Calculated properties

hybrid DFT (HSE06) run on HfSiO4 [I41/amd], Zr_{i} diffusion, path: the lowest for long-range travel along one line, charge +4 (remark: a rival form or path lies close; not checked against measurements) finished: lowest principal value of the migration dipole tensor, P_saddle − ⟨P_ground⟩ with the ground state averaged over its orientations (positive when it dilates the lattice) = -22.2 eV, middle eigenvalue of ΔP = P_saddle − ⟨P_ground state⟩, with ⟨ ⟩ the average over orientations (positive for lattice expansion) = 7.3 eV, largest principal value of the saddle-point elastic dipole tensor relative to the orientationally averaged ground-state dipole tensor (positive for lattice expansion) = 12.9 eV
harmonic transition-state theory on r2SCAN+rVV10//rev-vdW-DF2 run on the reaction SiH2(CH3)2* → SiH2CH3* + CH3* on Pt(111) (remark: the same calculation in rev-vdW-DF2 missed its lab check on barriers; the path may rise further; it probably has a faster way to split; only an estimate, as no saddle converged; a reactant or product has no intact minimum; further bonds break past the saddle) finished: log₁₀(k_−1/s⁻¹), reverse step, per site with θ = 1 for each reacting adsorbate, T = 300 °C = 0.7
hybrid DFT (HSE06) run on Al vacancy near the interface of pseudomorphic Al0.25Ga0.75N on GaN(0001), 1.0 Å into the Al0.25Ga0.75N from interface 2, the N-face (000-1) of GaN against Al0.25Ga0.75N, site bonded to 4 N (remark: one site in one model) finished: total spin magnetisation in charge state -3 = 0.00 Bohr magnetons, minimum N–N distance across the vacancy (q = -3) = 3.54 angstrom
DD-r2SCAN run on CdTe, molybdenum substitutional on cadmium (Mo_{Cd}), total spin moment of 2 μB in the +2 charge state and 3 μB in the +1 charge state finished: configuration-coordinate difference ΔQ between the q = +2 and q = +1 equilibrium geometries = 6.31 amu^½ Å, maximum atomic displacement between charge states +2 and +1 = 0.24 angstrom